Task: estimate the PBEsol ΔSCF on r2SCAN+rVV10 geometries result for a surface O atom (bonded to Si, and to Hf of the adsorbate; 0.2 Å below the adsorbate-free surface's top heavy atom) beside the adsorbed product of the step O-Hf(C5H5)(NMe2)2* + H → O-Hf(C5H5)(NMe2)(NMeCH2)* + H2 (earlier: HfCp(NMe2)3 binds at O-H and loses NMe2 as HNMe2) on α-cristobalite SiO2(101) surface with 4.9 single silanol groups per nm² (adsorbate coverage of 0.61 per nm²) (remark: its lab check passed, but had no case like this; the product may have lower forms).
Answer: core-level O 1s binding energy (from the vacuum level of the adsorbate-free surface, calibrated to one measured line) 536.58 eV and core-level O 1s binding-energy shift (relative to the substrate's own line) -1.37 eV